Simulation summary

[rev-vdW-DF2//r²SCAN+rVV10] a-HfO2 (6.7 OH nm⁻²) bearing O-Ru(dmpd)* from O-H* + Ru(dmpd)2 → O-Ru(dmpd)* + Hdmpd, reaction Ru(dmpd)* + H2 → RuH(dmpd)* + H* (with that H on an atom that held the fragment), A = 1.19 nm² per cell (remark: not checked against measurements; one patch of a glass that a learned potential made; the precursor's own reaction is doubtful; the product is barely a minimum): ΔE_rxn (separated reactants → adsorbed products) = 0.60 eV
[transition-state theory on optB88-vdW//r²SCAN+rVV10] TiN (100), bare, reaction MoCl5 → MoCl4* + Cl* at a full inhibitor layer of diethyl disulfide (bound by Et2S2 → 2 C2H5S*; 2.8 per nm²), surface cell area 1.78 nm², p = 10 Pa (remark: not checked against measurements; from a constrained structure, not a true saddle; its electronic state is in doubt; other bonds change too; the adsorbed precursor is ionized, so this holds only at about one per cell; the product can fall back, so it assumes a further step that takes 1 s; the top may be a constrained point on the way into the layer; with estimated vibrations): log10 of the site-normalized net reaction rate in s⁻¹ at 250 °C, with competing channels neglected = 0.5, log10 of the site-normalized net reaction rate in s⁻¹ at 400 °C, with competing channels neglected = -2.8, log10 of the site-normalized net reaction rate in s⁻¹ at 550 °C, with competing channels neglected = -5.0
[transition-state theory on rev-vdW-DF2//r²SCAN+rVV10] amorphous SiO2 with 4.1 × 10¹⁴ F atoms/cm², reaction RuCp2 → Ru(C5H5)* + C5H5* (opening one of the surface's Si-O bonds; RuCp2 = bis(cyclopentadienyl)ruthenium), surface cell area 1.45 nm², p = 10 Pa (remark: this method missed its lab check on sticking probabilities; one patch of a glass that a learned potential made; the product can fall back, so it assumes a further step that takes 1 s; the slab has a lower form): log10 of the site-normalized net reaction rate in s⁻¹ at 150 °C, with competing channels neglected = -45.5, log10 of the site-normalized net reaction rate in s⁻¹ at 250 °C, with competing channels neglected = -39.1, log10 of the site-normalized net reaction rate in s⁻¹ at 350 °C, with competing channels neglected = -34.7, log10 of the site-normalized net reaction rate in s⁻¹ at 450 °C, with competing channels neglected = -31.5
[r²SCAN+rVV10] clean (110) facet of W, reaction [C8H18O3P]H* + MoCl5 → [C8H18O3P]MoCl4* + HCl at a full inhibitor layer of octylphosphonic acid (bound by OctPO3H2 → PC8H18O3* + ½ H2; 5.4 per nm²), A = 1.48 nm² per cell (remark: not checked against measurements; from a constrained structure, not a true saddle): ΔETS (vs. separated reactants) = 1.51 eV